Calculated properties

A Zn atom (bonded to 4 O; 2.54 Å from the defect) at an O vacancy (charge +2; the missing O was bonded to 2 In and 2 Zn; nearest metals In at 1.8 Å, Zn at 2.2 Å, Zn at 2.5 Å, In at 2.9 Å and Zn at 3.2 Å) in indium zinc oxide (amorphous, 1 In per 5 Zn) was studied in r2SCAN meta-GGA (remark: not checked against measurements; a learned potential made the glass; without the cell's charged background, about 0.2 eV higher per unit of positive charge; with the core hole its sign may differ), where its initial-state Zn 1s binding-energy shift (relative to its element's mean in the defect-free film) equals 0.12 eV and its initial-state Zn 1s binding-energy shift (relative to the same atom without the defect) equals 0.11 eV.
A Zn atom (bonded to 4 O; 1.61 Å from the defect) at an O vacancy (charge +2; the missing O was bonded to 2 Ga and 2 Zn; nearest metals Zn at 1.6 Å, Zn at 2.1 Å, Ga at 2.4 Å, Ga at 2.9 Å and Zn at 3.1 Å) in gallium zinc oxide (amorphous, 1 Ga per 2 Zn) was studied in r2SCAN meta-GGA (remark: not checked against measurements; a learned potential made the glass; includes a lasting rearrangement of the glass; without the cell's charged background, about 0.2 eV higher per unit of positive charge; with the core hole its sign may differ), where its initial-state Zn 1s binding-energy shift (relative to its element's mean in the defect-free film) equals 0.55 eV and its initial-state Zn 1s binding-energy shift (relative to the same atom without the defect) equals 0.32 eV.
A Zn atom (bonded to 4 O; 3.94 Å from the defect) at interstitial H (charge -1; as a hydroxyl; nearest metals Ga at 2.5 Å, Zn at 2.8 Å, In at 2.9 Å, Ga at 3.0 Å and Zn at 3.3 Å) in amorphous oxide with a metal composition of In:Ga:Zn = 1:1:2 was studied in r2SCAN meta-GGA (remark: not checked against measurements; a learned potential made the glass; metals trap two of the electrons, and in HSE06 such forms are almost never as stable as charge +1; includes a lasting rearrangement of the glass; without the cell's charged background, about 0.2 eV higher per unit of positive charge; with the core hole its sign may differ), where its initial-state Zn 1s binding-energy shift (relative to its element's mean in the defect-free film) equals 0.30 eV and its initial-state Zn 1s binding-energy shift (relative to the same atom without the defect) equals 0.07 eV.
Within r2SCAN meta-GGA, a Zn atom (bonded to 4 O; 2.87 Å from the defect) at interstitial H (charge -1; as H on metal; nearest metals Zn at 1.7 Å, Zn at 1.8 Å, In at 2.7 Å, Zn at 2.7 Å and Zn at 2.9 Å) in amorphous In-Zn oxide (In:Zn = 1:3) (remark: not checked against measurements; a learned potential made the glass; usually not the lowest form at this charge; without the cell's charged background, about 0.2 eV higher per unit of positive charge; with the core hole its sign may differ) is found to have an initial-state Zn 1s binding-energy shift (relative to its element's mean in the defect-free film) of -0.07 eV and an initial-state Zn 1s binding-energy shift (relative to the same atom without the defect) of -0.21 eV.